When substitutional Ni on the Ru sublattice at the Σ7 (321)/[$\bar{1}$11] STGB in CsCl-type RuAl (one solute atom per 1.00 nm²) is calculated with GGA-PBEsol (remark: not checked against measurements), the solute binding energy at the most stable site relative to a substitutional site in bulk RuAl, negative if bound is -0.56 eV.